First-principles data

GeSiTe₃ (space group P3̄1m, No. 162) was studied in r2SCAN+rVV10, where its G equals 13 GPa and its elastic modulus (E) equals 35 GPa.